[r²SCAN-D4/SMD//B3LYP-D4] transformation of HF plus SiF(OSiH3)3 into SiF2(OSiH3)2 plus SiH3(OH) under aqueous conditions, undissociated molecules at 1 mol/L in pure water, no explicit solvent (remark: checked against only a few measurements; the continuum hydrates HF too weakly): ΔG of reaction (25 °C) = -26.6 kJ mol⁻¹
[r²SCAN-D4/SMD//B3LYP-D4] the aqueous reaction NH2OH + SiH2(GeH3)2 → SiH2(GeH3)(ONH2) + GeH4, undissociated molecules at 1 mol/L in pure water, no explicit solvent (remark: checked against only a few measurements): ΔG of reaction (25 °C) = -46.1 kJ mol⁻¹